Computed values

[GGA-PBE] TmIr3B2 in P6/mmm, #191: average volume per atom = 13.4 A^3/atom
[r2SCAN+rVV10] Fe2SeS3 in P2_1, #4: average volume per atom = 13.7 A^3/atom
[r2SCAN+U+rVV10] Cs2CoCl5 in P4/mmm, #123: average volume per atom = 31.5 A^3/atom
[GGA-PBE] TaVRu2 in P4/mmm, #123: average volume per atom = 14.8 A^3/atom
[r2SCAN+U] Mn3Ti3O8 in P43212: average volume per atom = 11.6 A^3/atom
[r2SCAN+rVV10] Rb2ReBr6 in Fm-3m, #225: average volume per atom = 31.4 A^3/atom
[r²SCAN] Ca2ZnSi3 in P6/mmm: average volume per atom = 20.7 A^3/atom
[HSEsol] K2S2 in P-62m, #189: average volume per atom = 29.6 A^3/atom